According to DFT-PBEsol, lithium zinc phosphide (No. 216) has a Poisson's ratio from the Hill-averaged bulk and shear moduli of 0.190, a speed of sound (longitudinal, polycrystalline) of 6.186 km s⁻¹, a S-wave velocity of the polycrystalline material of 3.828 km s⁻¹ and a Debye characteristic temperature from elastic data of 507.1 K.